## GdSeO3Cl [Pnma], P substituting for O (2-fold site), 1 in 12
r2SCAN meta-GGA results
total spin magnetic moment of the cell: 29 μ_B
maximum site-projected spin moment: 6.927 μ_B

## FeGa3 [P42/mnm], Pt substituting for Ga (3-fold site), 4.17% Pt
GGA-PBEsol results
remark: doubtful: the moment doesn't fit the electron count, so bands are partly filled on this k-mesh
total spin magnetic moment of the cell: 2.681 μ_B
maximum site-projected spin moment: 1.115 μ_B

## ScBaNaSi2O7 [P2_1/m], hydrogen substituting for oxygen (H_O) (site 1 of 5), 1 out of 14
r2SCAN+D3(BJ)-ATM results
total spin magnetic moment of the cell: 1 μ_B
maximum site-projected spin moment: 0.101 μ_B

## Cd2P2O7 [P-1], neutral vacant phosphorus site (Va_P) (site 2 of 2), 44-atom supercell
N12 results
total spin magnetic moment of the cell: 2.999 μ_B
maximum site-projected spin moment: 0.854 μ_B

## SiO2 [I-42d], gallium substituting for silicon (Ga_Si), 1 out of 16
r2SCAN+rVV10 results
total spin magnetic moment of the cell: 1 μ_B
maximum site-projected spin moment: 0.131 μ_B

## Al4Ga3N7 [C2/m], mercury substituting for aluminum (Hg_Al) (site 2 of 2), 1 out of 16
r2SCAN+rVV10 results
total spin magnetic moment of the cell: 1 μ_B
maximum site-projected spin moment: 0.175 μ_B

## LaH2Cl, neutral H vacancy (6-fold site) in a sheet, 72-atom cell
GGA-PBEsol results
total spin magnetic moment of the cell: 1 μ_B
maximum site-projected spin moment: 0.058 μ_B

## Y4S3O4 [Amm2], neutral vacant yttrium site (Va_Y) (site 2 of 3), 33-atom supercell
r2SCAN meta-GGA results
total spin magnetic moment of the cell: 1 μ_B
maximum site-projected spin moment: 0.161 μ_B